Calculated properties

Crystal & Symmetry & Case & observed & Method & Remark & Result \\
\hline
phenacite-type germanium(IV) nitride & - & (0001) surface plane, film 6.2 angstroms in thickness & - & DFT (LDA) & - & ionisation energy 6.34 eV \\
MnBiS2Cl & C2/m & neutral Bi-on-Mn antisite (next to 4 Cl and 2 S), 30-atom cell, from the pure elements & - & MACE-MPA-0 (machine-learned potential) & - & E_form 1.05 eV \\
Zr2V3Fe & No. 166 & - & - & DFT-PBEsol & - & a-axis length 5.161 Å; unit-cell edge length c 11.95 Å \\
alpha-magnesium antimonide & - & neutral point defect V_Sb, 30-atom cell, Sb-rich growth conditions & - & DFT-PBE & - & E_form 2.37 eV \\
B3 aluminium phosphide & - & (110) surface plane, film 17.5 angstroms in thickness & bulk AlP (zincblende, F-43m): smallest direct gap 3.63 eV (at zone centre, extrapolated to 0 K) & HSE06@PBE & - & calculated E_g (direct) 2.327 eV \\
LaYAl6 & P-6m2 & neutral Al interstitial, 48-atom cell & - & DFT-PBE & - & density of electronic states g(E) within roughly 0.4 eV on either side of the Fermi level 0.297 states/eV per atom \\
fcc ruthenium metal & - & (111) surface plane, film 6.5 angstroms in thickness & - & MACE-MPA-0 (machine-learned potential) & - & specific surface energy 2.42 J/m² \\
TaS2 & - & Sc substituting for Ta in a sheet, under +4% of biaxial strain in its plane, 1 in 12 & - & PET-OMAD-S (machine-learned potential) & - & substitution energy -0.96 eV \\
Mg2Sn2As3 & No. 160 & (11-20) surface plane, film 6.1 angstroms in thickness & - & PET-OMAD-S (machine-learned potential) & - & specific surface energy 0.55 J/m² \\
Pt3CuAl4 & No. 146 & point defect Si_Al (next to 1 Cu and 6 Pt), 1 out of 16 & - & DFT-PBE & - & density of electronic states g(E) within roughly 0.4 eV on either side of the Fermi level 0.249 states/eV per atom \\
Sc2Ge2S5 & No. 164 & isolated sheet, 1 layer thick & - & rev-vdW-DF2 & - & mean nearest-neighbour (NN) spacing 2.597 Å; vertical height h between the lowest and highest atoms 12.14 Å; a-axis length 3.763 Å \\
Sn2SiGeO8 & Immm & neutral O vacancy (next to 1 Ge, 1 Si and 1 Sn), 24-atom cell & - & PBEsol0 & - & calculated electronic gap between occupied and empty levels 3.322 eV \\
W2MoCrN4 & No. 164 & - & - & DFT-PBEsol & doubtful & density of electronic states g(E) within roughly 0.4 eV on either side of the Fermi level 0.504 states/eV per atom \\
Hf2ZrS6 & No. 12 & isolated sheet, 2 ML & - & PBE0@PBE & - & calculated electronic band gap 2.63 eV \\
VNbS4 & No. 187 & - & - & PBE+D3(BJ) & - & a-axis length 3.228 Å; unit-cell edge length c 11.71 Å \\
Ge3Si3N8 & No. 174 & neutral point defect N_i, calculated in a cell of 28 atoms & - & PBE+D3(BJ) & - & total spin magnetic moment of the cell 1 Bohr magnetons; highest spin magnetic moment among all atomic sites 0.492 Bohr magnetons \\
tetragonal zirconium oxide & - & - & electronic permittivity 4.9 (tetragonal, orientation average); ZrO2 (baddeleyite, P21/c): size of the birefringence 0.07 (greatest minus least index); ZrO2 (tetragonal, P42/nmc): refractive index 2.05 (film, visible region, approximate) & DFT-PBEsol & - & average high-frequency dielectric constant 5.595; isotropically averaged refractive index n(λ → ∞) 2.365; optical birefringence (extraordinary minus ordinary) -0.126 \\
Sb4SSeTe4 & No. 12 & isolated sheet, 1 layer thick & - & PBE+D3(BJ) & - & E_vac − E_CBM 4.19 eV \\
MgZn2O3 & P3m1 & - & - & DFT-PBEsol & - & a-axis length 3.256 Å; unit-cell edge length c 15.49 Å \\
ScInGa2O6 & No. 146 & neutral point defect V_Sc, supercell size: 40 atoms, reference: pure elements & - & DFT-PBEsol & - & E_form 12.94 eV \\
HfSc5FeSb2 & No. 38 & - & - & SCAN & - & cell volume per atom 21.3 Å3/atom \\
PtAl2 (platinum dialuminide) & No. 140 & (100) surface plane, film 6.1 angstroms in thickness & bulk PtAl2 (Fm-3m): band gap 0 eV (a metal, no gap) & DFT-PBEsol & - & calculated electronic band gap 0.00 eV \\
Bi3Sb3Se3Te5S & - & isolated sheet & - & DFT-r2SCAN & doubtful & ionisation energy 5.24 eV \\
SbVSe4 & P2/m & sheet, 1 layer & - & DFT-PBE & - & vacuum work function 5.25 eV \\
C7Si & No. 156 & - & - & non-SCC DFTB+LJ (tight binding) & - & calculated E_g (direct) 4.979 eV \\
InGaAl2P4 & No. 8 & (010) surface plane, film 5.9 angstroms in thickness & - & DFT-PBE & doubtful: it includes the strain energy of another functional's geometry & specific surface energy 0.81 J/m² \\
Heusler MnFe2Si & - & point defect Cu_Mn, 1 out of 8 & - & DFT-PBEsol & doubtful: the average over energy may be far from the value at the Fermi level itself, and can even change the other way & density of electronic states g(E) within roughly 0.4 eV on either side of the Fermi level 0.849 states/eV per atom \\
Hf4AgCu & No. 12 & (100) surface plane, film 17.0 angstroms in thickness & - & PET-MAD-S 1.6 (machine-learned potential) & - & specific surface energy 2.74 J/m² \\
Ga4AlPAs4 & No. 1 & neutral point defect V_As (site 3 of 4), calculated in a cell of 30 atoms & - & PW91 & doubtful & total spin magnetic moment of the cell 0.000 Bohr magnetons; highest spin magnetic moment among all atomic sites 0.000 Bohr magnetons \\
CoCu2 & No. 139 & (001) surface plane, film 5.5 angstroms in thickness & - & DFT (LDA) & - & density of electronic states g(E) within roughly 0.2 eV on either side of the Fermi level 0.951 states/eV per atom; spin polarization near E_F -56.80 %; highest spin magnetic moment among all atomic sites 1.432 Bohr magnetons \\
InGa3AlP5 & No. 160 & - & - & DFT-HSE06 & - & calculated electronic band gap 1.96 eV \\
HfZrGe2O8 & No. 3 & - & - & DFT-PBEsol & - & average high-frequency dielectric constant 4.298; isotropically averaged refractive index n(λ → ∞) 2.073 \\